With GGA-PBEsol, we obtain for polar orthorhombic (Pca21) HfO2 with Sc on 9.38% of the cation sites and V on 9.38% of the cation sites (stress-free, one quasi-random Hf26Sc3V3O64 cell, single domain, axis 1 the long one and 3 along the polarization as counted from fluorite) (remark: not checked against measurements; uncertain, as one strain is very soft) a piezoelectric constant d31 of -8.8 pm/V, a piezoelectric constant d32 of -1.4 pm/V, a piezoelectric constant d15 of -36.2 pm/V and a piezoelectric constant d24 of -7.3 pm/V.

With GGA-PBEsol, we obtain for polar orthorhombic (Pca21) HfO2 with Y on 12.5% of the cation sites, Ge on 6.25% of the cation sites and compensating vacancies on 3.12% of the O sites (stress-free, one quasi-random Hf26Y4Ge2O62 cell, single domain, axis 1 the long one and 3 along the polarization as counted from fluorite) (remark: not checked against measurements) a piezoelectric constant d31 of -1.3 pm/V, a piezoelectric constant d32 of -1.3 pm/V, a piezoelectric constant d15 of 1.9 pm/V and a piezoelectric constant d24 of 13.0 pm/V.

With GGA-PBEsol, we obtain for wurtzite ZnO with Na on 16.7% of the cation sites and Y on 16.7% of the cation sites (stress-free, one quasi-random Zn32Na8Y8O48 cell, single domain) (remark: the same calculation in r2SCAN+rVV10 missed its lab check; uncertain, as one strain is very soft) a piezoelectric constant d31 of -11.8 pm/V and a piezoelectric constant d15 of -9.9 pm/V.